{"compound": "wurtzite AlN", "space_group": "P63mc", "system": "Zn on Al's site, charge +1, spin 1, about Cs symmetry, nucleus: Al with 4 N at 1.87 to 1.91 Å, 1.91 Å from the atom with the most spin, mean of 3 alike", "method": "PBEsol on HSE06 geometries", "remark": "the isotropic part lacks core polarization", "isotropic ²⁷Al HFCC [MHz]": -7.24, "²⁷Al dipolar hyperfine coupling b (A_∥ = a_iso + 2b) [MHz]": 0.49}
{"compound": "sapphire (Al2O3)", "system": "Zr_{Al}–Y_{Al}, charge -1, spin 1, about C1 symmetry, nucleus: Al with 6 O at 1.84 to 2.02 Å, 3.55 Å from the atom with the most spin", "method": "HSE06", "remark": "the isotropic part lacks core polarization", "isotropic ²⁷Al HFCC [MHz]": 10.2, "²⁷Al dipolar hyperfine coupling b (A_∥ = a_iso + 2b) [MHz]": 0.63}